Calculated properties

## Rh2As (space group Pnma, orthorhombic), Rh self-interstitial
r²SCAN results
binding energy of one added Rh atom: -2.62 eV
volume that one added Rh atom takes up: 32.5 Å³
change of the cell's net moment with one Rh atom added: 0.00 μB

## Rb2Nb3F9 (space group C2/m, monoclinic), (1 1 -2) slab
r²SCAN results
surface energy: 0.20 J/m²

## GeAsTe2 (space group P4/mmm, tetragonal), B interstitial defect
r2SCAN+rVV10 results
binding energy of one added B atom: -0.98 eV
volume that one added B atom takes up: 61.6 Å³
change of the cell's net moment with one B atom added: 0.00 μB

## La2Ru3Ge5 (space group Ibam)
r²SCAN results
energy of formation: -0.68 eV per atom